Computed values

Within r²SCAN+rVV10, zirconium silicon telluride (ZrSiTe) (space group No. 129) is found to have a theoretical density of 6.12 g cm⁻³, an energy relative to competing phases of -46 meV atom⁻¹, a cohesive energy of 5.35 eV atom⁻¹ and a N(E<sub>F</sub>) of 0.21 per eV per atom. Experiment gives it a density of 6.309 g/cm³ (tetragonal, X-ray density from lattice parameters).

TaV<sub>2</sub>O<sub>6</sub> (tantalum vanadium oxide) (space group No. 1) was studied in r²SCAN+U, where its theoretical density equals 6.12 g cm⁻³ and its energy relative to competing phases equals 87 meV atom⁻¹.

Within r²SCAN+rVV10, RbScTe<sub>2</sub> (rubidium scandium telluride) (space group No. 166) is found to have a theoretical density of 4.76 g cm⁻³, an energy relative to competing phases of -58 meV atom⁻¹ and a cohesive energy of 3.99 eV atom⁻¹.

Within r²SCAN+rVV10, Hg<sub>2</sub>S<sub>3</sub>O<sub>4</sub> (space group No. 11) is found to have a theoretical density of 6.49 g cm⁻³, an energy relative to competing phases of -17 meV atom⁻¹ and a cohesive energy of 3.32 eV atom⁻¹.